{"formula": "diamond cubic Si", "case": "Mg substitutional, charge state -2", "xc": "hybrid DFT (HSE06)", "magnesium–silicon distance for the 4 closest silicon neighbors [angstrom]": 2.48, "stretching force constant between magnesium and each of its 4 nearest silicon atoms [eV/Å²]": 6.5}
{"formula": "zinc blende Ge0.5Si0.5", "case": "interstitial Mg, ordered structure, +2 charge state", "xc": "DFT (r2SCAN)", "magnesium–silicon distance for the 4 closest silicon neighbors [angstrom]": 2.55, "stretching force constant between magnesium and each of its 4 nearest silicon atoms [eV/Å²]": 4.6, "magnesium–germanium distance for the 6 closest germanium neighbors [angstrom]": 2.84, "stretching force constant between magnesium and each of its 6 nearest germanium atoms [eV/Å²]": 1.8}